Relaxed structures from a DFT study of RuH2(PF3)4 adsorbed on Ru(0001) precovered with 7.5 O per nm²

They can include metastable forms and reference structures, such as a clean host or a free molecule. Learned potentials proposed many of the starting structures, and made any amorphous part.

A slab (F12H2O12P4Ru101), relaxed in rev-vdW-DF2 with the first 50 atoms held:
131
Lattice="13.5531 0 0 -6.7765 11.7373 0 0 0 27.5" pbc="T T F"
Ru 0 1.565 6
Ru 2.711 1.565 6
Ru 5.421 1.565 6
Ru 8.132 1.565 6
Ru 10.842 1.565 6
Ru -1.355 3.912 6
Ru 1.355 3.912 6
Ru 4.066 3.912 6
Ru 6.777 3.912 6
Ru 9.487 3.912 6
Ru -2.711 6.26 6
Ru 0 6.26 6
Ru 2.711 6.26 6
Ru 5.421 6.26 6
Ru 8.132 6.26 6
Ru -4.066 8.607 6
Ru -1.355 8.607 6
Ru 1.355 8.607 6
Ru 4.066 8.607 6
Ru 6.776 8.607 6
Ru -5.421 10.955 6
Ru -2.711 10.955 6
Ru 0 10.955 6
Ru 2.711 10.955 6
Ru 5.421 10.955 6
Ru 1.355 0.782 8.138
Ru 4.066 0.782 8.138
Ru 6.777 0.782 8.138
Ru 9.487 0.782 8.138
Ru 12.198 0.782 8.138
Ru 0 3.13 8.138
Ru 2.711 3.13 8.138
Ru 5.421 3.13 8.138
Ru 8.132 3.13 8.138
Ru 10.843 3.13 8.138
Ru -1.355 5.477 8.138
Ru 1.355 5.477 8.138
Ru 4.066 5.477 8.138
Ru 6.777 5.477 8.138
Ru 9.487 5.477 8.138
Ru -2.711 7.825 8.138
Ru 0 7.825 8.138
Ru 2.711 7.825 8.138
Ru 5.421 7.825 8.138
Ru 8.132 7.825 8.138
Ru -4.066 10.172 8.138
Ru -1.355 10.172 8.138
Ru 1.355 10.172 8.138
Ru 4.066 10.172 8.138
Ru 6.777 10.172 8.138
Ru 5.424 1.556 10.248
Ru 1.359 3.919 10.248
Ru 4.068 3.919 10.242
Ru 5.424 6.26 10.249
Ru -2.717 10.956 10.244
Ru 10.849 1.536 10.254
Ru -0.007 1.553 10.25
Ru 2.723 1.569 10.318
Ru 8.145 1.552 10.254
Ru -1.332 3.917 10.312
Ru 6.768 3.906 10.314
Ru 9.491 3.929 10.29
Ru 8.134 6.245 10.251
Ru -2.705 6.251 10.261
Ru 0.007 6.263 10.255
Ru 2.719 6.263 10.314
Ru -4.055 8.601 10.297
Ru -1.346 8.608 10.251
Ru 1.363 8.602 10.276
Ru 4.084 8.612 10.303
Ru 6.758 8.595 10.288
Ru -5.407 10.953 10.257
Ru -0.008 10.963 10.298
Ru 2.736 10.966 10.295
Ru 5.4 10.956 10.295
Ru 2.687 7.834 12.343
Ru 1.333 10.166 12.314
Ru 6.79 10.18 12.349
Ru 1.386 0.763 12.36
Ru 4.028 0.786 12.428
Ru 6.775 0.775 12.407
Ru 9.507 0.792 12.421
Ru 12.185 0.775 12.419
Ru 0.021 3.135 12.415
Ru 2.729 3.141 12.421
Ru 5.41 3.124 12.418
Ru 8.118 3.176 12.381
Ru 10.859 3.186 12.374
Ru 6.804 5.428 12.421
Ru 9.508 5.415 12.437
Ru 1.378 5.508 12.423
Ru 4.05 5.49 12.421
Ru -2.708 7.83 12.448
Ru 0.061 7.859 12.436
Ru 8.172 7.885 12.399
Ru -4.138 10.148 12.371
Ru -1.344 10.165 12.405
Ru -1.368 5.429 12.455
Ru 5.41 7.898 12.494
Ru 4.011 10.104 12.736
O 0.082 1.498 13.624
O 8.129 1.619 13.62
O 10.857 1.667 13.63
O 5.418 6.264 13.616
O 8.155 6.273 13.613
H 6.734 8.416 13.646
O -2.814 10.912 13.614
O 5.417 1.534 13.659
O 1.36 3.927 13.659
O 4.079 3.924 13.679
O -2.723 6.221 13.678
O 0.042 6.278 13.655
O -1.295 8.647 13.665
H 6.827 10.763 14.076
F 1.309 10.375 14.608
P 2.96 10.315 14.664
Ru 6.047 9.475 14.956
F 8.88 7.851 15.625
F 3.051 11.585 15.594
F 3.926 6.875 15.79
F 2.875 9.237 15.829
F -4.479 10.203 15.87
F 12.208 0.855 16.001
P 7.986 9.084 15.959
P 5.185 7.729 16.161
F 6.199 6.55 16.4
P 5.789 11.144 16.453
F -6.492 11.518 17.305
F 7.945 8.893 17.52
F 4.784 10.972 17.646
F 4.827 8.023 17.663

A slab (F12H2O12P4Ru101), relaxed in rev-vdW-DF2 with the first 50 atoms held:
131
Lattice="13.5531 0 0 -6.7765 11.7373 0 0 0 27.5" pbc="T T F"
Ru 0 1.565 6
Ru 2.711 1.565 6
Ru 5.421 1.565 6
Ru 8.132 1.565 6
Ru 10.842 1.565 6
Ru -1.355 3.912 6
Ru 1.355 3.912 6
Ru 4.066 3.912 6
Ru 6.777 3.912 6
Ru 9.487 3.912 6
Ru -2.711 6.26 6
Ru 0 6.26 6
Ru 2.711 6.26 6
Ru 5.421 6.26 6
Ru 8.132 6.26 6
Ru -4.066 8.607 6
Ru -1.355 8.607 6
Ru 1.355 8.607 6
Ru 4.066 8.607 6
Ru 6.776 8.607 6
Ru -5.421 10.955 6
Ru -2.711 10.955 6
Ru 0 10.955 6
Ru 2.711 10.955 6
Ru 5.421 10.955 6
Ru 1.355 0.782 8.138
Ru 4.066 0.782 8.138
Ru 6.777 0.782 8.138
Ru 9.487 0.782 8.138
Ru 12.198 0.782 8.138
Ru 0 3.13 8.138
Ru 2.711 3.13 8.138
Ru 5.421 3.13 8.138
Ru 8.132 3.13 8.138
Ru 10.843 3.13 8.138
Ru -1.355 5.477 8.138
Ru 1.355 5.477 8.138
Ru 4.066 5.477 8.138
Ru 6.777 5.477 8.138
Ru 9.487 5.477 8.138
Ru -2.711 7.825 8.138
Ru 0 7.825 8.138
Ru 2.711 7.825 8.138
Ru 5.421 7.825 8.138
Ru 8.132 7.825 8.138
Ru -4.066 10.172 8.138
Ru -1.355 10.172 8.138
Ru 1.355 10.172 8.138
Ru 4.066 10.172 8.138
Ru 6.777 10.172 8.138
Ru 10.844 1.53 10.239
Ru -0.012 1.551 10.24
Ru 5.426 1.557 10.248
Ru 1.357 3.929 10.25
Ru 4.069 3.921 10.246
Ru 0.021 6.273 10.235
Ru -1.343 8.607 10.246
Ru -2.71 10.956 10.247
Ru 2.725 1.568 10.317
Ru 8.147 1.552 10.259
Ru -1.333 3.902 10.301
Ru 6.765 3.92 10.328
Ru 9.49 3.921 10.286
Ru -2.71 6.25 10.286
Ru 2.718 6.24 10.311
Ru 5.425 6.259 10.252
Ru 8.117 6.258 10.25
Ru -4.08 8.607 10.274
Ru 1.34 8.606 10.275
Ru 4.084 8.617 10.312
Ru 6.763 8.6 10.297
Ru -5.407 10.954 10.25
Ru -0.004 10.958 10.31
Ru 2.73 10.968 10.303
Ru 5.416 10.958 10.279
Ru 1.364 0.761 12.347
Ru 2.676 7.804 12.321
Ru 1.35 10.17 12.328
Ru 4.028 0.783 12.424
Ru 6.785 0.762 12.417
Ru 9.51 0.786 12.43
Ru 12.191 0.802 12.428
Ru 0.044 3.1 12.419
Ru 2.723 3.143 12.422
Ru 5.412 3.125 12.423
Ru 8.095 3.152 12.386
Ru -1.433 5.423 12.447
Ru 6.822 5.434 12.448
Ru 9.578 5.425 12.431
Ru 1.361 5.49 12.422
Ru 4.066 5.486 12.428
Ru -2.73 7.838 12.354
Ru 0.014 7.832 12.408
Ru 8.194 7.871 12.389
Ru 6.822 10.138 12.368
Ru -4.152 10.159 12.363
Ru -1.346 10.167 12.418
Ru 10.853 3.229 12.45
Ru 5.413 7.875 12.505
Ru 3.981 10.112 12.617
O 8.133 1.599 13.636
O -0.011 6.268 13.63
O 8.234 6.313 13.622
O -1.391 8.579 13.626
O -2.816 10.91 13.611
H 5.612 10.964 13.608
O 0.086 1.501 13.655
O 5.42 1.531 13.654
O 10.844 1.627 13.655
O 1.357 3.926 13.665
O 4.077 3.914 13.679
O 5.429 6.26 13.652
H 6.556 8.579 13.704
O -2.705 4.704 13.837
F 1.53 10.117 14.554
F 2.634 7.978 14.727
P 3.135 9.524 14.681
Ru 5.662 9.664 14.938
F -4.634 8.902 15.378
F -4.978 11.286 15.453
P 7.786 9.95 15.657
F 10.661 0.491 16.142
F 4.375 6.822 16.302
F 2.907 9.731 16.274
F 6.75 6.938 16.35
P 5.508 7.898 16.354
P 5.168 11.363 16.359
F 12.992 0.782 16.491
F -5.677 9.917 17.235
F 5.447 8.206 17.892
F 4.995 11.033 17.879

A slab (F12H2O12P4Ru101), relaxed in rev-vdW-DF2 with the first 50 atoms held:
131
Lattice="13.5531 0 0 -6.7765 11.7373 0 0 0 27.5" pbc="T T F"
Ru 0 1.565 6
Ru 2.711 1.565 6
Ru 5.421 1.565 6
Ru 8.132 1.565 6
Ru 10.842 1.565 6
Ru -1.355 3.912 6
Ru 1.355 3.912 6
Ru 4.066 3.912 6
Ru 6.777 3.912 6
Ru 9.487 3.912 6
Ru -2.711 6.26 6
Ru 0 6.26 6
Ru 2.711 6.26 6
Ru 5.421 6.26 6
Ru 8.132 6.26 6
Ru -4.066 8.607 6
Ru -1.355 8.607 6
Ru 1.355 8.607 6
Ru 4.066 8.607 6
Ru 6.776 8.607 6
Ru -5.421 10.955 6
Ru -2.711 10.955 6
Ru 0 10.955 6
Ru 2.711 10.955 6
Ru 5.421 10.955 6
Ru 1.355 0.782 8.138
Ru 4.066 0.782 8.138
Ru 6.777 0.782 8.138
Ru 9.487 0.782 8.138
Ru 12.198 0.782 8.138
Ru 0 3.13 8.138
Ru 2.711 3.13 8.138
Ru 5.421 3.13 8.138
Ru 8.132 3.13 8.138
Ru 10.843 3.13 8.138
Ru -1.355 5.477 8.138
Ru 1.355 5.477 8.138
Ru 4.066 5.477 8.138
Ru 6.777 5.477 8.138
Ru 9.487 5.477 8.138
Ru -2.711 7.825 8.138
Ru 0 7.825 8.138
Ru 2.711 7.825 8.138
Ru 5.421 7.825 8.138
Ru 8.132 7.825 8.138
Ru -4.066 10.172 8.138
Ru -1.355 10.172 8.138
Ru 1.355 10.172 8.138
Ru 4.066 10.172 8.138
Ru 6.777 10.172 8.138
Ru -0.003 1.555 10.246
Ru -2.698 10.951 10.249
Ru 10.837 1.544 10.256
Ru 2.712 1.568 10.278
Ru 5.416 1.556 10.275
Ru 8.139 1.562 10.255
Ru -1.346 3.9 10.313
Ru 1.371 3.916 10.274
Ru 4.059 3.913 10.258
Ru 6.794 3.914 10.32
Ru 9.491 3.92 10.251
Ru -2.712 6.248 10.296
Ru 0.01 6.264 10.254
Ru 2.717 6.258 10.314
Ru 5.421 6.26 10.253
Ru 8.138 6.253 10.253
Ru -4.067 8.607 10.27
Ru -1.342 8.61 10.251
Ru 1.36 8.592 10.271
Ru 4.08 8.612 10.299
Ru 6.762 8.599 10.289
Ru -5.407 10.964 10.27
Ru -0.012 10.954 10.275
Ru 2.732 10.959 10.291
Ru 5.401 10.954 10.291
Ru 2.679 7.833 12.345
Ru 1.33 10.145 12.298
Ru 1.32 0.753 12.409
Ru 4.106 0.755 12.425
Ru 6.735 0.781 12.355
Ru 9.493 0.754 12.429
Ru 12.182 0.781 12.414
Ru -0.015 3.122 12.439
Ru 5.456 3.115 12.372
Ru 10.855 3.184 12.443
Ru -1.393 5.438 12.383
Ru 1.371 5.501 12.435
Ru 4.055 5.486 12.431
Ru 6.789 5.472 12.407
Ru 9.552 5.475 12.429
Ru -2.749 7.796 12.362
Ru 0.042 7.821 12.415
Ru 8.191 7.9 12.39
Ru -4.136 10.142 12.373
Ru -1.337 10.206 12.414
Ru 6.793 10.185 12.356
Ru 2.738 3.15 12.489
Ru 8.069 3.124 12.464
Ru 5.408 7.9 12.492
Ru 3.998 10.095 12.74
O 2.734 1.499 13.633
O 10.847 1.576 13.645
O -0.06 6.238 13.631
O 5.406 6.285 13.626
O 8.182 6.317 13.598
H 6.729 8.448 13.631
O -1.38 8.586 13.579
O -2.773 10.892 13.625
O -0.013 1.522 13.678
O 8.026 1.471 13.652
O 4.198 3.897 13.67
O 9.468 3.931 13.682
O 1.33 3.962 13.674
H 6.794 10.781 14.081
F 1.289 10.34 14.593
P 2.941 10.275 14.665
Ru 6.031 9.484 14.96
F 8.911 7.921 15.595
F 3.019 11.525 15.623
F 3.959 6.845 15.83
F 2.846 9.172 15.806
P 7.986 9.129 15.948
F -4.508 10.274 15.857
F 12.146 0.848 16.042
P 5.211 7.721 16.172
F 6.249 6.559 16.391
P 5.754 11.139 16.473
F -6.529 11.523 17.325
F 7.965 8.919 17.506
F 4.877 8.011 17.681
F 4.758 10.934 17.668

A slab (F12H2O12P4Ru101), relaxed in rev-vdW-DF2 with the first 50 atoms held:
131
Lattice="13.5531 0 0 -6.7765 11.7373 0 0 0 27.5" pbc="T T F"
Ru 0 1.565 6
Ru 2.711 1.565 6
Ru 5.421 1.565 6
Ru 8.132 1.565 6
Ru 10.842 1.565 6
Ru -1.355 3.912 6
Ru 1.355 3.912 6
Ru 4.066 3.912 6
Ru 6.777 3.912 6
Ru 9.487 3.912 6
Ru -2.711 6.26 6
Ru 0 6.26 6
Ru 2.711 6.26 6
Ru 5.421 6.26 6
Ru 8.132 6.26 6
Ru -4.066 8.607 6
Ru -1.355 8.607 6
Ru 1.355 8.607 6
Ru 4.066 8.607 6
Ru 6.776 8.607 6
Ru -5.421 10.955 6
Ru -2.711 10.955 6
Ru 0 10.955 6
Ru 2.711 10.955 6
Ru 5.421 10.955 6
Ru 1.355 0.782 8.138
Ru 4.066 0.782 8.138
Ru 6.777 0.782 8.138
Ru 9.487 0.782 8.138
Ru 12.198 0.782 8.138
Ru 0 3.13 8.138
Ru 2.711 3.13 8.138
Ru 5.421 3.13 8.138
Ru 8.132 3.13 8.138
Ru 10.843 3.13 8.138
Ru -1.355 5.477 8.138
Ru 1.355 5.477 8.138
Ru 4.066 5.477 8.138
Ru 6.777 5.477 8.138
Ru 9.487 5.477 8.138
Ru -2.711 7.825 8.138
Ru 0 7.825 8.138
Ru 2.711 7.825 8.138
Ru 5.421 7.825 8.138
Ru 8.132 7.825 8.138
Ru -4.066 10.172 8.138
Ru -1.355 10.172 8.138
Ru 1.355 10.172 8.138
Ru 4.066 10.172 8.138
Ru 6.777 10.172 8.138
Ru 5.417 1.549 10.279
Ru 0.019 1.561 10.295
Ru 2.708 1.575 10.256
Ru 8.149 1.579 10.276
Ru 10.833 1.566 10.285
Ru -1.355 3.904 10.291
Ru 1.373 3.92 10.251
Ru 4.053 3.895 10.299
Ru 6.789 3.908 10.277
Ru 9.481 3.906 10.251
Ru 8.126 6.245 10.287
Ru -2.709 6.277 10.3
Ru 0.016 6.26 10.259
Ru 2.698 6.251 10.301
Ru 5.435 6.268 10.259
Ru -4.058 8.6 10.254
Ru -1.344 8.596 10.252
Ru 1.346 8.598 10.303
Ru 4.081 8.614 10.264
Ru 6.767 8.6 10.299
Ru -2.721 10.947 10.313
Ru 5.41 10.948 10.282
Ru -5.419 10.958 10.258
Ru -0.007 10.955 10.284
Ru 2.72 10.954 10.266
Ru 12.191 0.838 12.332
Ru 4.151 0.738 12.401
Ru 6.692 0.733 12.399
Ru 1.326 0.758 12.42
Ru 9.506 0.773 12.431
Ru -0.072 3.068 12.401
Ru 5.388 3.11 12.365
Ru 10.94 3.113 12.402
Ru 2.752 3.158 12.441
Ru 4.018 5.443 12.38
Ru -1.382 5.478 12.374
Ru 6.773 5.513 12.443
Ru 9.526 5.491 12.375
Ru -2.762 7.806 12.424
Ru 0.059 7.837 12.439
Ru 2.66 7.792 12.388
Ru 8.11 7.762 12.382
Ru -4.1 10.146 12.439
Ru 1.312 10.143 12.374
Ru 4.111 10.18 12.444
Ru 6.713 10.169 12.379
Ru -1.347 10.261 12.388
Ru 8.142 3.13 12.475
Ru 1.401 5.491 12.464
Ru 5.463 7.844 12.453
O 2.809 1.525 13.602
O 8.064 1.481 13.62
O 1.275 3.843 13.622
O 6.687 3.907 13.627
O 9.652 3.972 13.635
O -0.058 6.223 13.636
O 5.347 6.238 13.641
O 4.017 8.569 13.625
O -1.342 8.702 13.589
O -5.537 10.929 13.648
O 2.674 10.906 13.615
O -4.151 8.519 13.671
H -2.993 9.899 15.545
F 5.033 0.784 15.808
F -2.093 6.779 15.804
F 0.029 10.946 15.81
F -0.064 7.974 16.216
F 7.7 9.586 16.176
F 8.572 7.392 16.422
P -1.241 11.307 16.672
P -1.528 7.87 16.792
P -4.781 8.829 17.031
Ru -2.747 9.743 17.168
H -3.685 11.093 17.268
F 6.251 0.393 17.806
F -1.208 6.902 18.001
F 7.917 8.645 18.341
P -2.526 9.747 19.419
F -1.08 9.793 20.049
F -3.163 10.925 20.247
F -3.099 8.546 20.264

A slab (F12H2O12P4Ru101), relaxed in rev-vdW-DF2 with the first 50 atoms held:
131
Lattice="13.5531 0 0 -6.7765 11.7373 0 0 0 27.5" pbc="T T F"
Ru 0 1.565 6
Ru 2.711 1.565 6
Ru 5.421 1.565 6
Ru 8.132 1.565 6
Ru 10.842 1.565 6
Ru -1.355 3.912 6
Ru 1.355 3.912 6
Ru 4.066 3.912 6
Ru 6.777 3.912 6
Ru 9.487 3.912 6
Ru -2.711 6.26 6
Ru 0 6.26 6
Ru 2.711 6.26 6
Ru 5.421 6.26 6
Ru 8.132 6.26 6
Ru -4.066 8.607 6
Ru -1.355 8.607 6
Ru 1.355 8.607 6
Ru 4.066 8.607 6
Ru 6.776 8.607 6
Ru -5.421 10.955 6
Ru -2.711 10.955 6
Ru 0 10.955 6
Ru 2.711 10.955 6
Ru 5.421 10.955 6
Ru 1.355 0.782 8.138
Ru 4.066 0.782 8.138
Ru 6.777 0.782 8.138
Ru 9.487 0.782 8.138
Ru 12.198 0.782 8.138
Ru 0 3.13 8.138
Ru 2.711 3.13 8.138
Ru 5.421 3.13 8.138
Ru 8.132 3.13 8.138
Ru 10.843 3.13 8.138
Ru -1.355 5.477 8.138
Ru 1.355 5.477 8.138
Ru 4.066 5.477 8.138
Ru 6.777 5.477 8.138
Ru 9.487 5.477 8.138
Ru -2.711 7.825 8.138
Ru 0 7.825 8.138
Ru 2.711 7.825 8.138
Ru 5.421 7.825 8.138
Ru 8.132 7.825 8.138
Ru -4.066 10.172 8.138
Ru -1.355 10.172 8.138
Ru 1.355 10.172 8.138
Ru 4.066 10.172 8.138
Ru 6.777 10.172 8.138
Ru 0.001 1.566 10.254
Ru 2.716 1.561 10.259
Ru 5.42 1.57 10.274
Ru 8.142 1.578 10.286
Ru 10.836 1.567 10.285
Ru -1.355 3.907 10.283
Ru 1.358 3.923 10.274
Ru 4.071 3.909 10.278
Ru 6.786 3.909 10.273
Ru 9.479 3.91 10.275
Ru -2.711 6.262 10.286
Ru 0.01 6.256 10.257
Ru 2.703 6.251 10.251
Ru 5.425 6.259 10.281
Ru 8.138 6.258 10.272
Ru -4.066 8.606 10.264
Ru -1.345 8.608 10.257
Ru 1.355 8.596 10.308
Ru 4.066 8.615 10.278
Ru 6.785 8.604 10.252
Ru -0.004 10.948 10.28
Ru 5.413 10.948 10.274
Ru -2.708 10.959 10.26
Ru 2.719 10.959 10.259
Ru -5.419 10.949 10.367
Ru 6.754 0.804 12.313
Ru 10.82 3.146 12.333
Ru 5.434 3.17 12.33
Ru 6.754 5.459 12.325
Ru 9.514 5.461 12.328
Ru 4.105 0.805 12.418
Ru 9.461 0.849 12.382
Ru 12.193 0.808 12.421
Ru -0.047 3.125 12.434
Ru 2.76 3.122 12.433
Ru 8.134 3.13 12.431
Ru -1.418 5.449 12.376
Ru 4.142 5.439 12.387
Ru -2.732 7.783 12.446
Ru 2.711 7.807 12.423
Ru 5.443 7.787 12.43
Ru 8.134 7.777 12.432
Ru 0.014 7.852 12.436
Ru -1.291 10.189 12.435
Ru 1.304 10.171 12.372
Ru 1.348 0.76 12.464
Ru 1.363 5.47 12.467
Ru -4.086 10.18 12.466
Ru 4.035 10.197 12.492
Ru 6.786 10.184 12.458
O 1.355 3.887 13.642
O -0.106 6.237 13.631
O 2.825 6.215 13.645
O 2.534 11.062 13.637
O -0.058 1.591 13.69
O 2.774 1.566 13.669
O -4.08 8.548 13.679
O 6.791 8.549 13.67
O -1.32 8.614 13.667
O 4.042 8.567 13.663
O -2.64 10.989 13.651
O 5.422 11.011 13.681
H 8.043 3.022 14.382
F 6.749 0.252 14.975
F 11.146 3.4 15.209
F 10.119 5.554 15.45
F 6.954 6.138 15.384
F 5.109 4.655 15.746
F 4.993 1.626 15.843
H 9.006 1.733 15.997
P 10.003 4.098 16.026
P 6.519 1.368 16.059
Ru 8.018 3.041 16.148
P 6.602 4.839 16.195
F 6.434 0.427 17.311
F 10.799 4.312 17.361
F 6.334 5.518 17.592
P 8.12 2.896 18.381
F 9.012 1.784 19.029
F 6.789 2.633 19.176
F 8.635 4.129 19.204

A slab (F12H2O12P4Ru101), relaxed in rev-vdW-DF2 with the first 50 atoms held:
131
Lattice="13.5531 0 0 -6.7765 11.7373 0 0 0 27.5" pbc="T T F"
Ru 0 1.565 6
Ru 2.711 1.565 6
Ru 5.421 1.565 6
Ru 8.132 1.565 6
Ru 10.842 1.565 6
Ru -1.355 3.912 6
Ru 1.355 3.912 6
Ru 4.066 3.912 6
Ru 6.777 3.912 6
Ru 9.487 3.912 6
Ru -2.711 6.26 6
Ru 0 6.26 6
Ru 2.711 6.26 6
Ru 5.421 6.26 6
Ru 8.132 6.26 6
Ru -4.066 8.607 6
Ru -1.355 8.607 6
Ru 1.355 8.607 6
Ru 4.066 8.607 6
Ru 6.776 8.607 6
Ru -5.421 10.955 6
Ru -2.711 10.955 6
Ru 0 10.955 6
Ru 2.711 10.955 6
Ru 5.421 10.955 6
Ru 1.355 0.782 8.138
Ru 4.066 0.782 8.138
Ru 6.777 0.782 8.138
Ru 9.487 0.782 8.138
Ru 12.198 0.782 8.138
Ru 0 3.13 8.138
Ru 2.711 3.13 8.138
Ru 5.421 3.13 8.138
Ru 8.132 3.13 8.138
Ru 10.843 3.13 8.138
Ru -1.355 5.477 8.138
Ru 1.355 5.477 8.138
Ru 4.066 5.477 8.138
Ru 6.777 5.477 8.138
Ru 9.487 5.477 8.138
Ru -2.711 7.825 8.138
Ru 0 7.825 8.138
Ru 2.711 7.825 8.138
Ru 5.421 7.825 8.138
Ru 8.132 7.825 8.138
Ru -4.066 10.172 8.138
Ru -1.355 10.172 8.138
Ru 1.355 10.172 8.138
Ru 4.066 10.172 8.138
Ru 6.777 10.172 8.138
Ru 4.061 3.927 10.249
Ru 0.002 6.268 10.249
Ru -1.341 8.61 10.242
Ru -5.411 10.961 10.246
Ru -0.007 1.546 10.262
Ru 10.845 1.547 10.28
Ru 2.715 1.565 10.276
Ru 5.412 1.56 10.27
Ru 8.141 1.556 10.256
Ru -1.358 3.912 10.259
Ru 1.372 3.912 10.29
Ru 9.494 3.909 10.271
Ru -2.699 6.236 10.32
Ru 2.73 6.258 10.282
Ru 5.429 6.254 10.263
Ru 8.136 6.252 10.25
Ru -4.067 8.602 10.263
Ru 1.351 8.6 10.272
Ru 4.087 8.613 10.297
Ru 6.77 8.603 10.293
Ru 5.412 10.945 10.257
Ru -2.702 10.962 10.264
Ru -0.011 10.96 10.298
Ru 2.739 10.956 10.296
Ru 6.776 3.911 10.363
Ru 2.691 7.821 12.311
Ru 1.336 10.168 12.314
Ru 6.805 10.209 12.341
Ru 9.48 0.745 12.417
Ru 12.23 0.73 12.378
Ru 1.291 0.791 12.352
Ru 6.782 0.774 12.422
Ru 0.031 3.104 12.359
Ru 2.649 3.18 12.447
Ru -1.341 5.454 12.434
Ru 1.421 5.476 12.363
Ru 4.014 5.465 12.435
Ru 6.795 5.471 12.443
Ru 9.508 5.506 12.44
Ru -2.723 7.791 12.365
Ru 0.029 7.85 12.395
Ru 8.197 7.881 12.384
Ru -4.13 10.125 12.359
Ru -1.344 10.156 12.426
Ru 4.068 0.758 12.49
Ru 5.431 3.13 12.464
Ru 8.114 3.134 12.466
Ru 10.868 3.16 12.488
Ru 5.425 7.891 12.483
Ru 3.986 10.099 12.703
O 10.916 1.474 13.617
O 2.556 1.554 13.633
O 0.126 6.263 13.608
O 5.382 6.277 13.628
O -1.382 8.554 13.628
H 6.676 8.589 13.645
O -2.797 10.836 13.626
O 8.137 1.495 13.684
O 5.472 1.552 13.699
O -1.217 3.881 13.675
O 4.027 3.927 13.693
O 9.457 3.967 13.691
O 8.175 6.36 13.659
H 6.393 11.093 13.908
P 2.983 9.688 14.633
F 1.416 10.232 14.629
F 2.555 8.154 14.869
Ru 5.929 9.691 14.929
F -4.538 8.594 15.492
F -4.711 10.971 15.656
P -5.595 9.696 15.829
F 11.016 0.611 16.164
F 4.32 6.884 16.198
F 3.055 10.022 16.197
F -0.188 0.818 16.341
P 5.488 7.919 16.3
P 5.493 11.428 16.309
F 6.678 6.896 16.399
F -5.529 9.587 17.398
F 5.338 8.259 17.828
F 5.403 11.144 17.849

A slab (F12H2O12P4Ru101), relaxed in rev-vdW-DF2 with the first 50 atoms held:
131
Lattice="13.5531 0 0 -6.7765 11.7373 0 0 0 27.5" pbc="T T F"
Ru 0 1.565 6
Ru 2.711 1.565 6
Ru 5.421 1.565 6
Ru 8.132 1.565 6
Ru 10.842 1.565 6
Ru -1.355 3.912 6
Ru 1.355 3.912 6
Ru 4.066 3.912 6
Ru 6.777 3.912 6
Ru 9.487 3.912 6
Ru -2.711 6.26 6
Ru 0 6.26 6
Ru 2.711 6.26 6
Ru 5.421 6.26 6
Ru 8.132 6.26 6
Ru -4.066 8.607 6
Ru -1.355 8.607 6
Ru 1.355 8.607 6
Ru 4.066 8.607 6
Ru 6.776 8.607 6
Ru -5.421 10.955 6
Ru -2.711 10.955 6
Ru 0 10.955 6
Ru 2.711 10.955 6
Ru 5.421 10.955 6
Ru 1.355 0.782 8.138
Ru 4.066 0.782 8.138
Ru 6.777 0.782 8.138
Ru 9.487 0.782 8.138
Ru 12.198 0.782 8.138
Ru 0 3.13 8.138
Ru 2.711 3.13 8.138
Ru 5.421 3.13 8.138
Ru 8.132 3.13 8.138
Ru 10.843 3.13 8.138
Ru -1.355 5.477 8.138
Ru 1.355 5.477 8.138
Ru 4.066 5.477 8.138
Ru 6.777 5.477 8.138
Ru 9.487 5.477 8.138
Ru -2.711 7.825 8.138
Ru 0 7.825 8.138
Ru 2.711 7.825 8.138
Ru 5.421 7.825 8.138
Ru 8.132 7.825 8.138
Ru -4.066 10.172 8.138
Ru -1.355 10.172 8.138
Ru 1.355 10.172 8.138
Ru 4.066 10.172 8.138
Ru 6.777 10.172 8.138
Ru 10.837 1.543 10.249
Ru -2.696 10.953 10.248
Ru 0.005 1.558 10.259
Ru 2.721 1.563 10.262
Ru 5.411 1.55 10.29
Ru 8.148 1.557 10.264
Ru -1.341 3.918 10.317
Ru 1.367 3.916 10.255
Ru 4.054 3.911 10.281
Ru 6.784 3.92 10.267
Ru 9.472 3.92 10.315
Ru -2.707 6.246 10.263
Ru 2.704 6.248 10.275
Ru 0.002 6.254 10.255
Ru 5.429 6.26 10.271
Ru 8.121 6.25 10.269
Ru -4.056 8.601 10.3
Ru -1.353 8.605 10.254
Ru 1.353 8.604 10.261
Ru 4.087 8.623 10.309
Ru 6.76 8.606 10.292
Ru -0.007 10.946 10.277
Ru -5.408 10.963 10.281
Ru 2.738 10.966 10.299
Ru 5.418 10.958 10.28
Ru 2.674 7.809 12.309
Ru 1.351 10.163 12.303
Ru 6.728 0.731 12.363
Ru 1.326 0.758 12.426
Ru 4.111 0.793 12.431
Ru 9.516 0.764 12.412
Ru 12.189 0.807 12.429
Ru -0.004 3.139 12.449
Ru 5.38 3.102 12.373
Ru 8.103 3.137 12.432
Ru 10.831 3.174 12.379
Ru 1.404 5.475 12.412
Ru 4.003 5.465 12.357
Ru -2.725 7.81 12.448
Ru 0.037 7.842 12.399
Ru 8.155 7.884 12.388
Ru -4.137 10.124 12.377
Ru 6.83 10.14 12.379
Ru -1.333 10.19 12.41
Ru 2.779 3.167 12.453
Ru -1.389 5.422 12.457
Ru 6.768 5.446 12.475
Ru 9.514 5.442 12.454
Ru 5.417 7.88 12.488
Ru 3.976 10.114 12.632
O 8.065 1.461 13.599
O 2.756 1.562 13.637
O 10.821 1.667 13.648
O 5.273 6.237 13.618
O 0.055 6.267 13.62
O 8.168 6.347 13.635
O -1.302 8.641 13.633
O -2.78 10.903 13.604
H 5.624 10.942 13.61
O -0.006 1.541 13.685
O 6.689 3.818 13.676
O 1.396 3.942 13.669
O -2.716 6.219 13.708
H 6.434 8.445 13.846
F 1.493 10.12 14.53
F 2.621 8.014 14.748
P 3.109 9.559 14.672
Ru 5.673 9.641 14.953
F -4.648 8.794 15.39
F -4.933 11.182 15.481
P 7.798 9.867 15.675
F 10.748 0.55 16.127
F 4.311 6.845 16.337
F 2.891 9.823 16.254
F 6.68 6.92 16.402
P 5.459 7.905 16.394
P 5.214 11.368 16.364
F 13.084 0.742 16.522
F -5.668 9.821 17.254
F 5.391 8.223 17.93
F 4.999 11.043 17.88
